DFT results

rhombohedral KNbO3 [R3m, No. 160], +1% biaxial strain in the (11-20) plane
functional: r²SCAN+D3(BJ)
energy relative to the unstrained structure: 2.021 meV per atom
mean in-plane stress (negative in compression): 2.472 GPa

ordered Pt2Ge0.5Si0.5 [P4/mmm, No. 123]
functional: PBEsol+SOC
density of states N(E) averaged over approximately EF ± 0.2 eV: 0.283 states/eV per atom

AlAuZr [F-43m, No. 216]
functional: WC
remark: without LO-TO splitting
highest-frequency Γ mode without LO–TO splitting: 257 1/cm

IrNaS2 [P-3m1, No. 164]
functional: GW (G0W0@HSE06)
computed Eg: 2.40 eV

S5TeZn6 [Cm, No. 8], +2% uniaxial strain along [010]
functional: DD-RSH-CAM
computed Eg: 2.38 eV

HfN2Ti2 [C2/m, No. 12]
functional: GGA-PBEsol
average volume per atom: 12.1 Å³/atom

Li2S4SnZn [I-42m, No. 121]
functional: GGA-PBEsol
n_avg (long-wavelength limit, mean over directions): 2.300

Nb2PdPt [P4/mmm, No. 123]
functional: PET-OMat-S (machine-learned potential)
lowest Γ-point phonon frequency excluding acoustic modes (imaginary reported as negative): 98.66 1/cm

RbTe2Y [R3m, No. 160]
functional: GGA-PBEsol
C33: 56.01 GPa
C44: 17.65 GPa
ν (Hill average): 0.262
longitudinal sound speed in the polycrystalline material: 3.264 km s⁻¹
polycrystalline shear wave velocity: 1.854 km s⁻¹
Debye temperature derived from elastic moduli: 185.8 K

AuCsKP [Ama2, No. 40]
functional: r2SCAN meta-GGA
total (electronic + ionic) dielectric constant: 14.7

BPt3 [P6322, No. 182]
functional: r2SCAN meta-GGA
formation energy per atom: -0.19 eV/atom

FeNiSi2 [P4/mmm, No. 123]
functional: HSE06 hybrid DFT
computed Eg: 0.00 eV

Mn2TaTi4V3 [Amm2, No. 38]
functional: GGA-PBEsol
remark: doubtful: the cell and its end members may not have kept one structure
Ti2V2Mn–Ti2Ta2Mn mixing energy (I4/mmm endmembers as reference): 24.15 meV per atom

CaTe4Zn3 [P-4m2, No. 115]
functional: GGA-PBEsol
remark: without LO-TO splitting
highest-frequency Γ mode without LO–TO splitting: 240 1/cm

chalcopyrite CuGaTe2, -0.75% uniaxial strain along [001]
functional: r2SCAN meta-GGA
lowest Γ-point phonon frequency excluding acoustic modes (imaginary reported as negative): 59.43 1/cm

Ba2Cd2Sr [P-3m1, No. 164]
functional: r2SCAN meta-GGA
ρλ product along [001]: 17.15 10⁻¹⁶ Ω m²